First-principles data

atomic hydrogen adsorbed as a layer on Al-terminated Ni2Al3(10-11), slab cell with a surface area of 1.21 nm² / r2SCAN+rVV10//rev-vdW-DF2 (remark: not checked against measurements; lies above a mixture of thinner and denser layers in rev-vdW-DF2) / ΔEf per adsorbate at 6.6 nm^-2 vs. H2(g), mean: -0.24 eV / ΔEf per adsorbate at 8.3 nm^-2 vs. H2(g), mean: -0.25 eV
β-Ga2O3 [C2/m, no. 12], germanium at the gallium position paired with carbon at the oxygen position (GeGa–CO), charge: 0 e, spin: 1/2, sites: Ga (CN = 4, mean d(Ga–O) = 1.84 Å) and O (CN = 3, mean d(O–Ga) = 1.87 Å), approx. symmetry: C1 / DD-PBE0 on HSE06 geometries / spin population summed over all C atoms: 0.81 electrons / spin population summed over all Ga atoms: 0.01 electrons / spin population summed over all Ge atoms: 0.02 electrons / spin population summed over all O atoms: 0.16 electrons